Computed values

* RuMnLa2P2O2 (P-4m2, no. 115): r²SCAN formation energy -2.2 eV/atom